First-principles data

The reaction PH3(g) + Cl* → PH2* + HCl(g) (exchange with a surface group; the two bonds swap partners) at a surface Ge atom on Cl-passivated Ge(111) (1.25 nm² cell) was studied in r2SCAN+rVV10, where its r(P-Ge), bond formed, in the product geometry equals 2.33 Å.